Zn8In7BP8S8 (R3m, No. 160), NSP calculation by B3LYP → heat of formation -0.60 eV atom⁻¹
Zr48CoSi15 (P1, No. 1) by r2SCAN → crystallographic density D_x 6.11 g/cc, ΔE vs. competing phases 34 meV atom⁻¹, crystal binding energy relative to isolated atoms 5.99 eV atom⁻¹, N(E_F) 0.97 per eV per atom
Pd8Pt7TaF48 (P-1, No. 2) by r²SCAN0 → cell volume per atom 13.4 A^3/atom
Zn4OS3 (P-43m, No. 215), neutral zinc vacancy defect by r2SCAN → total magnetic moment change ΔM upon vacancy formation 0.00 μB
Zn4Cr3W(P2O7)4 (P1, No. 1) by r²SCAN+U → heat of formation -2.23 eV atom⁻¹
Mg3In2S6 (C2/m, No. 12) by HSE06 → computed E_g 2.23 eV
TiNbMo (Fmm2, No. 42), (001) surface plane by r²SCAN+rVV10 → E_surf 2.41 J/m2
Ba3MgO (Pm-3m) by r²SCAN+rVV10 → heat of formation -1.16 eV atom⁻¹
CrB-type calcium monosilicide by r2SCAN → bulk modulus B 57 GPa
Gd3Ni6Ga2 (Im-3m, No. 229) by r2SCAN (remark: the magnetic order is undecided) → site magnetic moment (max.) 7.09 μB, saturation magnetic polarisation J_s 1.49 T, magnitude of the spin polarisation of the Fermi-level density of states 17 %, energy gain of the FM state over the most stable alternative spin configuration 3 meV per magnetic atom
Hf4GaC2 (Cmcm, No. 63), (130) surface plane by r2SCAN → electron work function 3.93 eV
Li4Ni2Si3O10 (C2/c, No. 15), neutral oxygen vacancy defect by r²SCAN+U → total magnetic moment change ΔM upon vacancy formation 0.00 μB